Task: estimate the rev-vdW-DF2 result for Nb(CO)4 adsorbed on Si-terminated NbSi2(10-12) (remark: the surface itself rearranges).
Answer: longest intra-adsorbate C-O bond length 1.34 Å

Q: What does binary-encounter-Bethe (BEB) theory on Hartree-Fock orbitals with an ωB97M-V threshold give for gaseous As(OEt)3 (name: triethoxyarsine) (remark: not checked against measurements)?
A: The ionization rate constant Kiz for Maxwellian electrons at Te = 2 eV is 3.2e-16 m³/s, the ionization rate constant Kiz for Maxwellian electrons at Te = 3 eV is 3e-15 m³/s, the ionization rate constant Kiz for Maxwellian electrons at Te = 5 eV is 2.3e-14 m³/s and the ionization rate constant Kiz for Maxwellian electrons at Te = 10 eV is 1.4e-13 m³/s.

Q: What does ωB97M-V/SMD//B3LYP-D4 give for the aqueous cleavage of the Si-N bond of Si(NH2)3-N(SiH3)2 (a cluster model of silicon nitride) by water (helped by H2SO4) (3 further explicit waters, etchant at 1 mol/L, its parts already together, associative path) (remark: this method missed its lab check; in ωB97M-V/SMD it lies below a neighboring minimum, so is no barrier from that side)?
A: The G_rel of the 2nd TS (H transfer, 25 °C, reference: reactants at infinite separation) is -45.0 kJ/mol.

Q: What does harmonic transition-state theory on optB88-vdW//rev-vdW-DF2 give for the reaction Ru(acac)2* + H* → Ru(acac)* + Hacac* on Ru(0001) (Hacac: acetylacetone (enol), acac: acetylacetonate) (remark: the same calculation in rev-vdW-DF2 missed its lab check on barriers; the saddle is only one stage's, and another may be higher; DFT didn't follow the whole path)?
A: The 200 °C forward rate constant per site at unit coverages, log10(k/s⁻¹) is -5.3, the 300 °C forward rate constant per site at unit coverages, log10(k/s⁻¹) is -1.7, the 400 °C forward rate constant per site at unit coverages, log10(k/s⁻¹) is 0.9 and the log10 of the reverse rate constant in s⁻¹ at 300 °C, per site at unit coverages is 2.6.

Task: estimate the DFT (r2SCAN) result for a Zn atom (bonded to 4 O; 3.76 Å from the defect) at an O vacancy holding one H (charge +1; as H on metal; the missing O was bonded to 3 In and 1 Ga; nearest metals In at 2.2 Å, Ga at 2.3 Å, In at 2.3 Å, In at 2.7 Å and Ga at 3.6 Å) in amorphous-phase InGaZnO4 (remark: not checked against measurements; a learned potential made the glass; without the cell's charged background, about 0.2 eV higher per unit of positive charge; with the core hole its sign may differ).
Answer: initial-state Zn 1s core-level shift (CLS) from the mean Zn binding energy in the defect-free film -0.21 eV and ΔEB(Zn 1s, initial state) with respect to the same site in the defect-free cell -0.01 eV

Task: estimate the r2SCAN with semicore states result for an In atom (bonded to 6 O at 2.12 to 2.55 Å) in amorphous InGaO_x (In/Ga = 1/1) (non-defective cell, melt-quench realization 1) (remark: such values missed their lab check, which had only other elements; a learned potential made the glass).
Answer: ¹¹⁵In C_Q -225 MHz

Task: estimate the DD-r2SCAN result for a calcium-for-aluminum substitution in alpha-alumina (N↑ − N↓ equivalent to 2 μB at q = +1 and 1 μB at q = 0) (remark: from an extrapolated curve; such barriers missed their lab check, and real ones can be far lower).
Answer: classical hole-capture energy barrier from the crossing of the configuration-coordinate curves, initial charge 0 0.01 eV

Q: What does DFT (PBEsol) give for a freestanding NW (wire axis ∥ [2-1-10], D = 0.98 nm) of cobalt [P63/mmc] (18 atoms in one repeat length)?
A: The average bond length change upon relaxation from the ideal cut is -1.4 % and the maximum transverse internuclear separation d_max in the wire is 8.7 Å.

Task: estimate the DFT (r2SCAN) result for the 84 O atoms in amorphous indium gallium zinc oxide with an atomic ratio of In:Ga:Zn = 1:3:6 (non-defective cell, melt-quench realization 3) (remark: not checked against measurements; a learned potential made the glass).
Answer: O 1s XPS binding energy shift from the all-O average (initial-state approximation, mean of the 13 sites bonded to 2 Ga and 1 Zn) 0.10 eV, O 1s XPS binding energy shift from the all-O average (initial-state approximation, mean of the 3 sites bonded to 2 Ga and 2 Zn) 0.70 eV, mean O 1s core-level binding-energy shift in the initial-state approximation for the 3 sites bonded to 3 Ga, with respect to the mean of all O sites 0.54 eV, O 1s XPS binding energy shift from the all-O average (initial-state approximation, mean of the 13 sites bonded to 1 Ga and 2 Zn) -0.18 eV, O 1s XPS binding energy shift from the all-O average (initial-state approximation, mean of the 14 sites bonded to 1 Ga and 3 Zn) 0.11 eV and initial-state O 1s core-level shift (CLS) averaged over the 5 sites bonded to 1 In, 1 Ga and 1 Zn and referenced to the mean binding energy of all O sites -0.16 eV

Q: What does LAK + Boltzmann transport with a constant mean free path give for RhSi [P21/c] (r2SCAN structure, axes a < b < c) (remark: not checked against measurements)?
A: The transverse orbital magnetoresistance ratio averaged over three axes for field times mean free path of 100 T nm is 1.0 %, the transverse orbital magnetoresistance ratio averaged over three axes for field times mean free path of 1000 T nm is 71 %, the longitudinal Lorentz-force magnetoresistance Δρ/ρ0 (three-axis mean, B × mean free path = 100 T nm) is 0.11 % and the longitudinal Lorentz-force magnetoresistance Δρ/ρ0 (three-axis mean, B × mean free path = 1000 T nm) is 2.5 %.

Task: estimate the B3LYP-D4/C-PCM result for the second intermediate in the aqueous cleavage of the Si-Si bond of Si(OH)-Si at a corner of a ten-atom cage cut from silicon and capped with H, as on a (111) face (a cluster model of silicon) by HF2⁻ (3 further explicit waters, etchant at 1 mol/L, associative path; at this point: with the bond broken and a new group on the center).
Answer: length of the Si–Si bond to the leaving group 2.910 Å, new Si–F bond length 1.710 Å and angle subtended at the central atom by the added group and the leaving group 178 degrees

Q: What does PBE0-D3(BJ)//ωB97X-D3(BJ) give for the gas-phase dissociation SnH2(thf) → SnH2 + THF (thf: tetrahydrofuran) (remark: not checked against measurements)?
A: The BDE at 0 K is 0.69 eV.

Q: What does scalar-relativistic Hartree-Fock give for a two-atom system of uncharged In and Bi in free space (energies in the center-of-mass system, classical scattering by the repulsive branch of the lowest state identified) (remark: not checked against measurements)?
A: The transport cross-section σtr at E = 100 eV is 5.97 Å², the transport cross-section σtr at E = 300 eV is 3.96 Å², the transport cross-section σtr at E = 1000 eV is 2.31 Å² and the transport cross-section σtr at E = 3000 eV is 1.29 Å².

Q: What does RPBE//rev-vdW-DF2 give for WO* on W(110) (remark: the same calculation in rev-vdW-DF2 missed its lab check)?
A: The formation energy w.r.t. W(s) + H2O(g) + H2(g) is 0.19 eV.

Task: estimate the DFT (r2SCAN) result for an O atom (bonded to 2 In and 1 Ga; 3.58 Å from the defect) at an O vacancy holding one H (charge +1; as H on metal; the missing O was bonded to 1 In and 2 Ga; nearest metals Ga at 2.1 Å, Ga at 2.5 Å, In at 3.1 Å, Ga at 3.2 Å and Ga at 3.6 Å) in amorphous InGaO_x (In/Ga = 2/1) (remark: not checked against measurements; a learned potential made the glass; without the cell's charged background, about 0.2 eV higher per unit of positive charge; with the core hole its sign may differ).
Answer: initial-state O 1s core-level shift (CLS) from the mean O binding energy in the defect-free film -0.45 eV and ΔEB(O 1s, initial state) with respect to the same site in the defect-free cell 0.06 eV

Task: estimate the optB88-vdW//r2SCAN+rVV10 result for the reaction SiMe3(NMe2) → SiC4H12N* + CH3* (SiMe3(NMe2) = (dimethylamino)trimethylsilane) on bare WC(0001), ending in W (in-plane cell area 0.88 nm²) (remark: r2SCAN+rVV10 missed its lab check on barriers; a lower, reacted state exists).
Answer: activation energy from the adsorbed state 0.75 eV

Task: estimate the r2SCAN+rVV10 result for wurtzite GaN with Mg on 2.08% of the cation sites and O on 2.08% of the anion sites (unstressed, one Ga47MgN47O SQS, uniform polarity inversion across the flat-layer hexagonal state).
Answer: c-axis spontaneous polarization, half the polarization change on switching 132.5 μC/cm2, mean displacement of the anion sublattice relative to the cation sublattice 1.273 Å and path-averaged Z* per anion -2.95 e

Task: estimate the r2SCAN+rVV10 result for a surface Ti atom (bonded to H and 5 N; 0.1 Å above the adsorbate-free surface's top heavy atom) beside reacted EtCOOH (split into C3H5O2 (on Ti) and H (on Ti)) on TiN(100) (clean surface) (0.86 nm⁻² coverage) (remark: other products may be lower).
Answer: Ti-H bond distance 1.76 Å, shortest Ti–N bond length 2.11 Å and maximum Ti–N bond length 2.22 Å

Q: What does r2SCAN+rVV10 give for Ti-doped polar orthorhombic ZrO2 (Pca2₁) with Ti on 12.5% of cation sites (biaxially strained (+2%) (001) film, one Zr28Ti4O64 special quasi-random supercell, monodomain state, direction 1 the long axis and direction 3 the polar axis, with P measured from fluorite) (remark: not checked against measurements; the polar phase is strongly distorted)?
A: The substrate-clamped piezoelectric constant d33,f in the out-of-plane direction is -11.31 pm/V.

Q: What does r2SCAN-D4//ωB97X-D3(BJ) give for gaseous SnMe3(dmp) (name: (3-dimethylaminopropyl)trimethyltin) (remark: not checked against measurements)?
A: The first vertical ionization energy is 7.58 eV and the adiabatic ionization potential with rearrangement of the cation is 6.91 eV.

Q: What does LAK + Boltzmann transport with a constant mean free path give for gamma-zirconium monohydride (r2SCAN-relaxed structure) (remark: the same calculation in r2SCAN missed its lab check; the mean Hall coefficient's sign depends on the scattering that is assumed; so anisotropic that a polycrystal's value can lie far from the mean)?
A: The ordinary Hall coefficient R0 at 295 K in a weak field parallel to a (negative for electron-like carriers) is -0.851 ×10⁻¹⁰ m³/C, the RH (ordinary, B → 0, B ∥ c, T = 295 K, negative if electron-like) is 0.821 ×10⁻¹⁰ m³/C and the direction-averaged ordinary low-field Hall coefficient RH at 295 K (negative for electrons) is -0.294 ×10⁻¹⁰ m³/C.

Q: What does r2SCAN+rVV10 give for the reaction Ru(tmm)(CO)3 → Ru(tmm)(CO)2* + CO (Ru(tmm)(CO)3 = tricarbonyl(trimethylenemethane)ruthenium) on a-HfO2 with a surface OH coverage of 6.7 per nm² (in-plane cell area 1.19 nm²) (remark: one patch of a glass that a learned potential made)?
A: The Ru–O separation at the saddle point for the bond that forms is 2.79 Å, the dTS(Ru–C) of the bond cleaved in the reaction is 2.51 Å, the lower bound on the imaginary frequency of the transition state is 138 cm-1 and the zero-point correction to the activation energy measured from the separated reactants is -0.03 eV.

Task: estimate the a collision-limit estimate on r2SCAN-D4//PBE0-D3(BJ) result for the gas-phase reaction BCl3(PMe3) → BCl3 + PMe3 (remark: not checked against measurements).
Answer: upper limit of log10 k∞ (k∞ in s⁻¹) at 200 °C 4.5, upper limit of log10 k∞ (k∞ in s⁻¹) at 300 °C 6.9 and upper limit of log10 k∞ (k∞ in s⁻¹) at 400 °C 8.6

Q: What does DFT-LDA give for Zn and Si co-doped wurtzite AlN (16.7% and 16.7% of cation sites, respectively) ((0001) film, -2% biaxial strain, one Al32Zn8Si8N48 SQS) (remark: not checked against measurements)?
A: The a lattice parameter is 3.018 Å and the c lattice parameter is 5.024 Å.